First-principles data

DFT (r2SCAN) run on substitutional C on an O site with added H near the amorphous HfO2/amorphous InGaZn4O7 interface, 0.2 Å deep in a-HfO2, measured from interface 1 (remark: one site in one model; shallow levels aren't counted; the passivant doesn't stay bonded at the defect; includes a wider rearrangement of the stack) finished: stable charge with the Fermi level at the VBM of amorphous InGaZn4O7 = 7 e, stable charge with the Fermi level at the CBM of amorphous InGaZn4O7 = 5 e